{"compound": "monoclinic ZrO2", "space_group": "P21/c", "system": "Cl on O's site next to Nb on Zr's site, charge +1, spin 1/2, on the O site with 3 Zr at a mean 2.09 Å, about C1 symmetry, nucleus: Zr with 7 O at 2.04 to 2.26 Å, 3.35 Å from the atom with the most spin", "method": "DFT-HSE06", "remark": "hardly checked against measurements for such a metal; the isotropic part lacks core polarization", "axial ⁹¹Zr hyperfine coupling b (A∥ = a + 2b) [MHz]": 0.59}
{"compound": "H2* dissociation to 2 H* on C2H5/Ru(0001) at a coverage of 5.9 C2H5/nm²", "system": "in-plane cell area 1.02 nm²", "method": "rev-vdW-DF2", "remark": "this method missed its lab check on clean surfaces' barriers; no saddle, as the path falls straight to the products; the top lies below the separated reactants or products", "energy of the proposed path's top above the separately adsorbed products [eV]": 1.06}
{"compound": "clean GaP(001)-(2×4), heterodimer-terminated", "system": "reaction Si2H6(g) → SiH3* + SiH3* (dissociative adsorption; SiH3 goes to the Ga atom and SiH3 to the P atom) at the two atoms of one dimer (bare Ga and bare P), in-plane supercell area of 2.36 nm²", "method": "HSE06-D3(BJ)//r²SCAN+rVV10", "remark": "not checked against measurements", "adsorption energy before reaction (negative if bound) [eV]": -0.57, "reaction energy (from the separated reactants to the product, at the best site found) [eV]": -1.45}
{"compound": "Ge dangling bond backed by two Si and one Ge near the interface of SiO2 on relaxed Si0.25Ge0.75(001)", "system": "1.4 Å into the Si0.25Ge0.75 from interface 1, total charge 0, reaction: Ge• + HCl → Ge-Cl + H", "method": "DFT-HSE06", "remark": "one path at one site in one model; the released atom ends up bonded, not free; not checked against measurements", "energy of the initial state relative to the neutral dangling bond alone and HCl in the gas [eV]": 0.85, "energy of the transition state relative to the neutral dangling bond alone and HCl in the gas [eV]": 1.74, "energy of the final state relative to the neutral dangling bond alone and HCl in the gas [eV]": 0.67}
{"compound": "hydroxylated α-Al2O3(0001), with 15.3 bridging OH per nm²", "system": "reaction O-ZnEt* + H2O → O-Zn(OH)* + C2H6 (co-reactant's ligand exchange; following O-H* + ZnEt2 → O-ZnEt* + C2H6; the grafted Zn is bonded to one O and two OH of the surface), 1.37 nm² cell", "method": "HSE06-D3(BJ)//r²SCAN+rVV10", "remark": "r2SCAN+rVV10 missed its lab check on barriers; the reference surface relaxed to a lower form", "activation barrier (from the adsorbed state) [eV]": 1.41, "transition-state energy (relative to the separated reactants) [eV]": 0.77, "reverse barrier (from the adsorbed products) [eV]": 1.58}
{"compound": "β-Si3N4(0001) with 6.0 NH2 and 6.0 NH per nm²", "system": "band of the Si-N stretch of NH2 bonded to Si (mixed with the antisymmetric Si-N stretch of NH bonded to two Si; 3 modes per cell) at the reacting site after the step N-H* + N-Hf(NH2)3* → (N)2Hf(NH2)2* + NH3 (earlier: HfCl4 binds at N-H and loses Cl as HCl, then NH3 replaces the grafted group's Cl with NH2, releasing HCl (three times)), 1.5 nm² cell", "method": "r²SCAN+rVV10", "remark": "the product may have lower forms", "mean length of the stretching bonds [Å]": 1.718, "Cartesian force constant between the bond's two atoms (along the bond) [eV/Å²]": 21.2}
{"compound": "thermal ALD of Co on Co(0001) from Co(CO)3(NO), then chd", "system": "doses: 10 Pa for 2 s then 100 Pa for 10 s, with 5 s purges, chd: 1,3-cyclohexadiene", "method": "a mean-field microkinetic model on rev-vdW-DF2 (worse than guessing on published processes)", "remark": "this model missed its lab check; may miss an oxide, with no Hubbard U; the model has no sink for the precursor's carbon, so any that stays limits growth; saturation is unsure, as dense layers rebuild the surface; no growth of Co, with solid C favoured; that may be false, as this functional puts deposition too far uphill", "net Co growth per cycle (300 °C) [atoms/nm²]": 0.00, "net Co growth per cycle (400 °C) [atoms/nm²]": 0.00}
{"compound": "polar orthorhombic (Pca21) ZrO2 with Ca on 6.25% of the cation sites and compensating vacancies on 3.12% of the O sites", "system": "(001) film at 0% biaxial strain, one quasi-random Zr30Ca2O62 cell, uniform polarization reversal with oxygen crossing the cation planes, through Pbcm", "method": "HSE06 on r²SCAN+rVV10 geometries", "remark": "the polar phase is strongly distorted", "calculated band gap (at the transition state) [eV]": 4.77}
{"compound": "cation-codoped polar orthorhombic HfO2 containing La (6.25% of cation sites) and V (6.25% of cation sites)", "system": "fully relaxed, single Hf28La2V2O64 SQS", "method": "DFT-PBEsol", "remark": "not checked against measurements", "mean optical permittivity": 5.37}
{"compound": "MgZn7Se8", "space_group": "F-43m", "system": "Er on Zn's site, an ordered alloy, on the 4b site with 4 Se neighbours at a mean 2.47 Å, in the growth that favours it most, with chemical potentials relative to the elements of -2.82 eV for Er and 0 eV for Zn", "method": "r²SCAN with HSE06 band edges + a hydrogenic model with r²SCAN's band mass", "remark": "the guest's 4f shell is frozen; not checked against measurements", "formation energy with Fermi level at valence band top (charge 0) [eV]": 2.06}
{"compound": "Er in place of Al at the 180° domain wall on (11-20) in wurtzite AlN", "system": "the armchair inversion boundary, charge 0, one defect per 107 Å² of wall", "method": "r²SCAN+rVV10", "remark": "not checked against measurements", "binding energy to the wall (positive if they attract) [eV]": 0.031, "size of its energy difference between the two domains [eV]": 0.000}
{"compound": "ZrSiO4", "space_group": "I4_1/amd", "system": "Al–vacancy complex (Al_Si–V_O), charge +2, spin 1/2, about C1 symmetry, nucleus: Zr with 8 O at 2.13 to 2.32 Å, 4.73 Å from the atom with the most spin", "method": "PBEsol on HSE06 geometries", "remark": "the isotropic part is numerically unsure by about 3 MHz; the isotropic part lacks core polarization", "isotropic ⁹¹Zr hyperfine coupling a [MHz]": -0.46}